Q: What does DFT-r2SCAN give for Fe₂ZnSe₄ (I-42m)?
A: The max. AM spin splitting is 0.27 eV, the mean altermagnetic band splitting is 0.038 eV and the stabilization energy of the best altermagnetic state over the best non-altermagnetic state is 26.8 meV per magnetic atom.

Task: estimate the DFT-r2SCAN result for KCu2F5 (C2/c).
Answer: max. AM spin splitting 0.23 eV, mean altermagnetic band splitting 0.045 eV and stabilization energy of the best altermagnetic state over the best non-altermagnetic state 5.1 meV per magnetic atom